According to r2SCAN, HfSi₂Zn (space group #51) has a formation energy from the elements of -0.38 eV/atom.

At the the RPA on formation and cohesion (on r2SCAN's orbitals) level, B₄Ru₃ (space group #166) shows a RPA-calculated E_form of -0.28 eV/atom and an E_coh (RPA) of 6.30 eV/atom.